Calculated properties

Crystal	Symmetry	System	Theory	Remark	Isotropic ¹⁷⁷Hf hyperfine coupling a [MHz]	Axial ¹⁷⁷Hf hyperfine coupling b (A∥ = a + 2b) [MHz]
monoclinic HfO2	P21/c	Ca on Hf's site next to interstitial Cu, charge 0, spin 1/2, about C1 symmetry, nucleus: Hf with 7 O at 2.00 to 2.27 Å, 3.74 Å from the atom with the most spin	HSE06 hybrid DFT	hardly checked against measurements for such a metal; the isotropic part lacks core polarization	4.19	0.77